Computed values

Formula; Symmetry; System; Functional; Remark; Result
Sc5Si3; P63/mcm, hexagonal; bismuth replacing scandium (8-fold site), 10% Bi; HSE12s; -; density of states within about 0.4 eV of the Fermi level 0.489 states/eV per atom
CaRbSb(100); P4/nmm, tetragonal; 10.7 Å film; r²SCAN; -; electron affinity 1.92 eV
AgCCa2Ni; P4/mmm, tetragonal; neutral carbon antisite on the nickel site, 30-atom cell; optPBE-vdW; -; density of states within about 0.4 eV of the Fermi level 0.444 states/eV per atom
molybdenum(III) iodide (MoI3); Pmmn, orthorhombic; tellurium replacing iodine (site 2 of 4), 1 in 24; N12; doubtful: it includes the strain energy of another functional's geometry; substitution energy 0.58 eV
Sb2SnTe4; R-3m, rhombohedral; gold replacing antimony, 1 in 8; optB88-vdW; -; substitution energy 0.95 eV
PdNiCu; I4mm; neutral Cu-on-Ni antisite, 27-atom cell, from the pure elements; GGA-PBEsol; -; defect formation energy -0.28 eV
S4Se2TaW2; Cm, monoclinic; -; rVV10; -; volume 19.9 Å³ per atom
CdSiSb2; I-42d; (110) surface, 9.0 Å film; GGA-PBEsol; -; electron affinity 4.44 eV
strontium nitride fluoride (Sr2NF); -; thin film exposing the (001) face, about 13 Å thick, with Cl for the outermost F; HISS+SOC; -; calculated band gap 2.59 eV
Au3PdZr2; P4mm, tetragonal; neutral interstitial boron atom, 24-atom cell; r2SCAN-L; -; density of states within about 0.4 eV of the Fermi level 0.452 states/eV per atom
CSi5; Cmc21, orthorhombic; -; HSE; doubtful: the average over energy may be far from the value at the Fermi level itself, and can even change the other way; density of states within about 0.4 eV of the Fermi level 0.031 states/eV per atom
Ge2LaPdZn(100); I-4m2, tetragonal; 8.4 Å film; HSE; -; calculated band gap 0.00 eV
GaO3V; Cmcm, orthorhombic; -; GGA-PBEsol; not the ground state; lowest optical phonon at the zone centre (negative if imaginary) 72.24 cm⁻¹
HfNZr2; Cmc21, orthorhombic; neutral nitrogen monovacancy, 32-atom cell, from the pure elements; N12; doubtful: it includes the strain energy of another functional's geometry; defect formation energy 3.72 eV
ordered In0.5Al0.5Se; Cc, monoclinic; sulfur replacing selenium (site 2 of 2), 1 in 16; HSE; doubtful: it includes the strain energy of another functional's geometry; substitution energy -0.24 eV
ScHf2Rh4Zn; R-3m; Al substituting for Zn, 1 in 4; r²SCAN; -; substitution energy -0.64 eV
Ga2S2Te; I41md, tetragonal; beryllium replacing gallium, 1 in 16; HSE; -; "calculated widest gap near the Fermi level 2.363 eV; calculated gap between filled and empty levels 0.558 eV; net spin moment of the cell 1 μB; largest spin moment on one atom 0.444 μB"
MgMoPd6; P4/mmm, tetragonal; neutral molybdenum antisite on the palladium site (next to 2 Mg, 2 Mo and 8 Pd), 32-atom cell; HSE; -; density of states within about 0.4 eV of the Fermi level 0.367 states/eV per atom
NbRu2NiAl2; Amm2; (010) surface, 4.2 Å film; vdW-DF3-opt1; -; density of states within about 0.2 eV of the Fermi level 0.722 states/eV per atom
MoSTe; P-6m2, hexagonal; -; r2SCAN+rVV10; -; "lattice constant a 3.346 Å; lattice constant c 13.33 Å"
Au4YZn3(10-10); R-3m, rhombohedral; 6.4 Å film; N12; doubtful: it includes the strain energy of another functional's geometry; surface energy 1.05 J/m²
A15 Nb3Rh; -; antimony replacing rhodium, 1 in 8; r2SCAN+SOC; -; density of states within about 0.4 eV of the Fermi level 0.832 states/eV per atom
Au2Ge4HfZr; P4mm, tetragonal; neutral hafnium monovacancy, 32-atom cell; HSE; -; density of states within about 0.4 eV of the Fermi level 0.352 states/eV per atom
CoMn3Si; P213, cubic; -; PET-OMat-S (machine-learned potential); -; energy of formation -0.30 eV per atom